Calculated properties

Compound & Space group & Method & Average volume per atom [Å³ per atom] \\
\hline
Mg4Pt4Zn3In & P-43m & r2SCAN & 19.1 \\